{"compound": "carbon-bridged OSG (SiCOH) with bridging CH₂:O = 1:3 (model Si₃₂C₁₆O₄₈H₃₂)", "system": "one N2 molecule, min.-energy site, 1 cell, d(center–nearest atom) = 3.03 Å in pristine glass, min. contact d(N···H) = 2.81 Å", "method": "PBE0-D3(BJ) on r2SCAN+rVV10 geometries", "remark": "not checked against measurements; the glass is a bond-switching model", "incorporation energy E_inc (free-gas reference, negative means bound) [eV]": -0.28}
{"compound": "FeB-type titanium monosilicide", "space_group": "Pnma, #62", "system": "J ⟂ [011̄] within the (011) surface plane, single crystal, Fuchs-Sondheimer-type diffuse surfaces with p = 0", "method": "r2SCAN + a Boltzmann size-effect model", "remark": "not checked against measurements; its bulk resistivity comes from a calculation that missed its lab check", "resistivity of a 5 nm wide square wire at 295 K [micro-ohm cm]": 85.0, "resistivity of a 10 nm wide square wire at 295 K [micro-ohm cm]": 52.8, "resistivity of a 20 nm wide square wire at 295 K [micro-ohm cm]": 36.4}
{"compound": "Cl substituting for Mo at the (103)[010] symmetric tilt grain boundary in C11b MoSi2", "system": "substituting on the most compressed Mo site, one solute atom per 0.99 nm²", "method": "DFT-r2SCAN", "remark": "not checked against measurements", "E_seg relative to a substitutional site in bulk MoSi₂ (negative if bound) [eV]": -0.21}
{"compound": "a-InGaZnO₄", "system": "O atom (bonded to 1 In, 1 Ga and 2 Zn; 3.24 Å from the defect) at interstitial H (charge -1; as H on metal; nearest metals Zn at 1.6 Å, In at 1.9 Å, Zn at 2.6 Å, Ga at 3.0 Å and In at 3.3 Å)", "method": "DFT-r2SCAN", "remark": "not checked against measurements; a learned potential made the glass; usually not the lowest form at this charge; without the cell's charged background, about 0.2 eV higher per unit of positive charge; with the core hole its sign may differ", "initial-state contribution to the O 1s binding energy shift from the average over O atoms in the defect-free film [eV]": -0.46, "O 1s binding energy shift in the initial-state approximation, relative to the same atom without the defect [eV]": -0.29}
{"compound": "a-In₂O₃", "system": "O atom (bonded to 4 In; 3.74 Å from the defect) at interstitial H (charge +1; as a hydroxyl; nearest metals In at 2.9 Å, In at 2.9 Å, In at 2.9 Å, In at 3.1 Å and In at 3.1 Å)", "method": "DFT-r2SCAN", "remark": "not checked against measurements; a learned potential made the glass; without the cell's charged background, about 0.2 eV higher per unit of positive charge; with the core hole its sign may differ", "initial-state contribution to the O 1s binding energy shift from the average over O atoms in the defect-free film [eV]": 0.12, "O 1s binding energy shift in the initial-state approximation, relative to the same atom without the defect [eV]": 0.08}
{"compound": "Ge(111) with a single hydrogen atom chemisorbed on each first-layer germanium atom", "system": "etch step (*Ge)3GeH + H2O(g) → (*Ge)3Ge(OH) + H2(g) (H2O replacing H), periodic slab with a lateral area of 1.25 nm²", "method": "r2SCAN+rVV10", "Ge-O distance at the transition state (a bond that the reaction forms) [Å]": 2.07, "H-H distance at the transition state (a bond that the reaction forms) [Å]": 1.06, "scissile O–H bond length in the transition structure [angstrom]": 1.18, "scissile Ge–H bond length in the transition structure [angstrom]": 1.96, "lower bound on the wavenumber of the unstable (imaginary) mode at the TS [cm^-1]": 1279}
{"compound": "gaseous ZnCl2", "system": "name: zinc dichloride", "method": "ωB97M-V without VV10//ωB97X-D3(BJ)", "dipole moment μ [D]": 0.01}
{"compound": "one Mg atom on a free-standing 1H-TaS₂ monolayer with a top-bottom S vacancy pair at the closest possible separation", "method": "rev-vdW-DF2", "remark": "the same calculation in r2SCAN+rVV10 missed its lab check", "depth of the deepest binding site below the free-atom energy (positive if bound) [eV]": 2.40, "transition-state energy for penetration relative to the free atom [eV]": -0.11, "relative energy of the deepest site (zero: Mg atom in its bulk) [eV]": -1.03, "energy of the penetration transition state referenced to bulk Mg [eV]": 1.26, "ΔE_min (ref. adatom on pristine sheet) [eV]": 0.11, "energy at the top of the pass-through path measured from the adatom state on the pristine monolayer [eV]": 2.40}
{"compound": "gas-phase reaction Ru(cymene)(chd) → Ru(cymene) + chd", "system": "chd: 1,3-cyclohexadiene, cymene: p-cymene", "method": "CCSD(T)//PBE0-D3(BJ)", "remark": "not checked against measurements", "molar reaction enthalpy at 298 K [kJ mol⁻¹]": 386.5}
{"compound": "polar orthorhombic (Pca21) HfO₂ with C on 6.25% of the cation sites", "system": "zero pressure, single Hf₃₀C₂O₆₄ SQS realization, uniform (no nucleation or domain walls) switching via Pbcm with through-plane O displacement past the cations", "method": "r2SCAN+rVV10", "remark": "not checked against measurements", "ferroelectric switching energy barrier [meV per formula unit]": 256.0, "energy of the switched state referenced to the as-built state, dopants staying on the same sites [meV per formula unit]": 0.0, "½ΔP on switching, c-axis component [μC cm⁻²]": 72.2}
{"compound": "isolated neutral Tc–Bi diatomic system", "system": "spin treatment: unrestricted, state: lowest found", "method": "scalar-relativistic LDA", "remark": "unlike r2SCAN's", "net number of unpaired electrons at 2.4 Å": 2}
{"compound": "a-TiO₂ slab with 4.1 surface OH per nm²", "system": "reaction [C2H3O2]* + Hf(NMe2)4 → NMe2* + [C2H3O2]Hf(NMe2)3* (Hf(NMe2)4 = tetrakis(dimethylamido)hafnium) at a full inhibitor layer of acetic acid (bound by AcOH + OH* → C2H3O2* + H2O; 4.1 per nm²), less one molecule per cell,, 1.46 nm² surface unit cell, gas-phase pressure of 10 Pa", "method": "transition-state theory on rev-vdW-DF2//r2SCAN+rVV10", "remark": "not checked against measurements; one patch of a glass that a learned potential made; other bonds change too; the product can fall back, so it assumes a further step that takes 1 s; with estimated vibrations", "log10 of the site-normalized net reaction rate in s⁻¹ at 150 °C, with competing channels neglected": -7.8, "log10 of the site-normalized net reaction rate in s⁻¹ at 250 °C, with competing channels neglected": -10.0, "log10 of the site-normalized net reaction rate in s⁻¹ at 350 °C, with competing channels neglected": -11.4}